LDA run on (111)-oriented face-centered cubic nickel surface, 13.8 Å film finished: average nearest-neighbor distance ⟨d_NN⟩ = 2.411 Å, film thickness measured between the outermost atomic centers = 11.82 Å, closest atom–atom distance = 2.403 Å
PBE run on CdZnO2 in Pmm2, neutral Cd vacancy, under +1% of biaxial strain in the (100) plane (on the ordered crystal's own axes), 32-atom cell, from the pure elements finished: formation energy = 4.39 eV
PBE run on CsBrF₆ (caesium hexafluorobromate) in No. 148, (112̄0)-oriented surface, 8.0 Å film (remark: doubtful: it includes the strain energy of another functional's geometry) finished: specific surface energy = 0.05 J/m²
PBE+D3(BJ) run on MoS₄Ti in No. 8, sheet, 1 layer finished: cleavage energy = 0.57 J/m²
LDA run on zinc-blende InP in F-43m, (110) surface, 12.4 Å film finished: calculated band gap = 1.02 eV [experimental value: bulk InP (F-43m): band gap = 1.34 eV (298 K)]
PW91 run on CoNi₃Si₈ in No. 221, neutral nickel monovacancy (V_Ni), 24-atom cell finished: density of electronic states g(E) within roughly 0.4 eV on either side of the Fermi level = 0.258 states/eV per atom
PBE run on (101̄0)-oriented 1T-platinum ditelluride surface, 14.0 Å film finished: density of electronic states g(E) within roughly 0.2 eV on either side of the Fermi level = 0.388 states/eV per atom
PBEsol run on Ge₂N₄Si in No. 74, neutral nitrogen monovacancy (V_N) (next to 2 Ge and 2 Si), 28-atom cell, from the pure elements finished: formation energy = 3.14 eV
PBE run on ordered Hf₀.₄Zr₀.₆O₂ in No. 139, nitrogen-on-oxygen substitution (N_O) (site 3 of 3), 10% N finished: unit cell dimension a = 3.599 Å, c = 26.08 Å, ⟨d_NN⟩ (dopant site, 4-fold coordination) = 2.258 Å, ΔV/V (per-atom volumes) = 1.856 %
PBEsol run on (010)-oriented LiNaSb₂Se₄ surface in No. 8, 14.3 Å film finished: specific surface energy = 0.22 J/m²
PET-OMat-S (machine-learned potential) run on (111)-oriented GeMn₃ surface in No. 221, 8.3 Å film finished: specific surface energy = 1.68 J/m²
r2SCAN run on Ge₄Si₅Sn₃ in No. 156, neutral germanium antisite on the tin site (Ge_Sn) (site 3 of 3), 36-atom cell finished: mean radial displacement of the defect's first coordination shell (positive outward) = -0.141 Å, maximum host-atom displacement = 0.142 Å
MACE-MPA-0 (machine-learned potential) run on Ir₂LiNaO₁₂Sr₆ in No. 155 finished: bulk modulus = 94 GPa
r²SCAN+D3(BJ) run on ordered W₀.₅Mo₀.₅Te₂ in No. 8, sheet, 4 layers finished: calculated min. direct gap = 0.986 eV
PBEsol run on beta-silicon nitride, antimony-on-silicon substitution (Sb_Si), 1 in 12 (remark: doubtful) finished: M_tot per cell = 0.500 Bohr magnetons, maximum site-projected spin moment = 0.133 Bohr magnetons
RPBE run on (100)-oriented NbO₄W surface in No. 119, 4.0 Å film (remark: doubtful: it includes the strain energy of another functional's geometry) finished: specific surface energy = 0.81 J/m²